Simulation summary

r2SCAN+rVV10 predicts that the reaction hexyne → C6H10(HO)* (in which the surface's Si-O bond parts, with what it took from the surface in brackets; hexyne = 3-hexyne) on amorphous SiO2 with 4.1 OH per nm² (1.45 nm² cell) (remark: one patch of a glass that a learned potential made; the slab has a lower form) has a d<sub>TS</sub>(C–Si) of the bond formed in the reaction of 2.04 Å, a d<sub>TS</sub>(C–O) of the bond formed in the reaction of 1.89 Å, a d<sub>TS</sub>(Si–O) of the bond cleaved in the reaction of 1.75 Å and a lower bound on the saddle-point imaginary frequency of 294 cm⁻¹.
r2SCAN+rVV10 gives the reaction C2H2(g) → C2H2* (addition to dangling bonds; one C atom bonds to each site) at neighbouring atoms of two dimers in one row (bare Si and bare Si) on clean Si(001) 2×1 (2.36 nm² cell) (remark: other bonds change too; the saddle may be that of another motion) a TS bond distance C-Si, shorter of the two bonds formed in the reaction of 2.04 Å, a distance between C and Si at the transition state, the longer of two bonds the reaction forms of 3.43 Å and a minimum possible magnitude of the imaginary frequency at the saddle point of 91 cm⁻¹.
r2SCAN+rVV10 gives the reaction C2H2(g) → C2H2* (addition to dangling bonds; one C atom bonds to the bare site) at a bare Si atom on otherwise H-covered 4H-SiC(11-20) (a neighbouring C bears H, 1.07 nm² cell) (remark: the saddle covers only part of the step; the saddle may be that of another motion) a transition-state interatomic distance of the C–Si bond made in the reaction of 3.29 Å and a minimum possible magnitude of the imaginary frequency at the saddle point of 144 cm⁻¹.